A neutral vacant zinc site (site 1 of 2) in orthorhombic CdHg4Zn3Te8 (Cmm2) (supercell size: 32 atoms, reference: pure elements) was studied in DFT (LDA) (remark: doubtful: it includes the strain energy of another functional's geometry), where its formation energy E_f equals 1.65 eV.
NbMoSe4 (C2/m) was studied in rVV10, where its mean density of states in a window of roughly ±0.4 eV centred on EF equals 0.604 states/eV per atom.